crystal & space group & case & method & remark & result \\
\hline
Rb$_{4}$ZrSe$_{4}$ & P$\bar{4}$3m & (110) plane strained biaxially by -2% & PBE & doubtful & average electron effective mass 1.02 m0 \\
ordered In$_{1.5}$Al$_{0.5}$O$_{3}$ & R3 & - & LDA & - & calculated band-gap energy 1.8 eV \\